{"formula": "unsupported 6-cation-layer HfO2 (-111) slab cleaved from the monoclinic P21/c phase", "case": "Hf-site Ca doping in the second metal layer, 1 Ca and 1 vacant O site per 44 Å² of film, uncapped", "xc": "one-shot HSE06 on r²SCAN+rVV10 orbitals and geometries", "remark": "not checked against measurements; includes a move of the O vacancy to the surface", "solution energy per Ca from rock-salt (B1) CaO, precipitating monoclinic HfO2 [eV per Ca]": 0.580}
{"formula": "a free-standing (001) film of 6 cation layers cut from monoclinic (P21/c) ZrO2", "case": "2×1 cell, bare, doped with 1 Ca for Zr and 1 O vacancy per 54 Å² cell, dopants in the outermost cation layer", "xc": "r²SCAN+rVV10", "remark": "not checked against measurements", "solution energy per Ca from rock-salt (B1) CaO, precipitating monoclinic ZrO2 [eV per Ca]": -0.648, "doping-induced change in the vacuum level difference (dopant-side surface minus opposite surface) [eV]": -1.45}